Computed values

formula	space group	case	functional	vacuum work function [eV]
trigonal Pt2RhRu3	P3m1	(11-20) surface plane, 6.8 Å thick film	HSE03	4.75
orthorhombic Pt2Y7Se2	Imm2	(010) surface plane, 22.6 Å thick film	DFT (PBEsol)	3.63
orthorhombic WNbTaSi6	Fmm2	(100) surface plane, 9.2 Å thick film	HSE03	4.06
tetragonal PtIr2Fe	I-4m2	(100) surface plane, 3.8 Å thick film	BLYP	4.59